Q: What does GGA-PBEsol give for the band of the O-C stretch of CH2 bonded to C and O (mixed with the C-C stretch of CH3 bonded to C; one mode per cell) at the reacting site after the step O-H* + SiMe3(OEt) → O-SiMe2(OEt)* + CH4 on (101) surface of α-cristobalite SiO₂ with 4.9 Q³ silanols/nm² (1.6 nm² surface cell) (remark: the product may have lower forms)?
A: The avg. bond length (stretching bonds) is 1.448 Å.